DFT results

Compound; Symmetry; Case; Theory; Remark; E_surf [J/m^2]
(010)-oriented orthorhombic ZrMo2B4 surface; Immm; thickness t = 8.2 Å; HSE06 hybrid DFT; doubtful: it includes the strain energy of another functional's geometry; 3.75
(100)-oriented tetragonal Rb4KF5 surface; I4/mmm; thickness t = 5.9 Å; HISS+SOC; doubtful: it includes the strain energy of another functional's geometry; 0.38
(0001)-oriented rhombohedral Ca4Pt3 surface; R-3m; thickness t = 7.9 Å; DFT (PBEsol); -; 0.56
(001)-oriented orthorhombic CaGaAl2 surface; Pnma; thickness t = 16.9 Å; r2SCAN meta-GGA; -; 0.93
(100)-oriented monoclinic V5Ru2 surface; C2/m; thickness t = 4.6 Å; HSE06 hybrid DFT; doubtful: it includes the strain energy of another functional's geometry; 3.54
Mg2CdZnO4; Cm; (010) surface, 5.0 Å film; r2SCAN+rVV10; doubtful: it includes the strain energy of another functional's geometry; 1.37
(110)-oriented tetragonal Co5GeSi4 surface; P4/m; thickness t = 4.5 Å; HSE06 hybrid DFT; doubtful: it includes the strain energy of another functional's geometry; 2.07
(001)-oriented orthorhombic Rh2B surface; Pnnm; thickness t = 9.4 Å; HSE06 hybrid DFT; doubtful: it includes the strain energy of another functional's geometry; 2.71
(010)-oriented triclinic Au3Ge2 surface; P-1; thickness t = 21.0 Å; DFT (PBEsol); -; 0.67
(11-20)-oriented rhombohedral Bi2SbTe surface; R-3m; thickness t = 11.5 Å; DFT-LDA; -; 0.40
(110)-oriented cubic TaMoNiAl surface; F-43m; thickness t = 8.7 Å; EAM (force field); -; 1.52
(001)-oriented tetragonal MgYGe surface; I4/mmm; thickness t = 22.7 Å; r2SCAN meta-GGA; -; 0.93
CuAlSe2; P42/m; (101) surface, 12.5 Å film; DFT (PBEsol); -; 0.40
(010)-oriented monoclinic Ag3Al5 surface; Cm; thickness t = 7.3 Å; r2SCAN+SOC; doubtful: it includes the strain energy of another functional's geometry; 1.02
(10-11)-oriented rhombohedral Mn2Fe2Co surface; R-3m; thickness t = 8.4 Å; MACE-MPA-0 (machine-learned potential); -; 2.91
(100)-oriented monoclinic NaLiZnO2 surface; C2/m; thickness t = 15.8 Å; r2SCAN meta-GGA; -; 0.55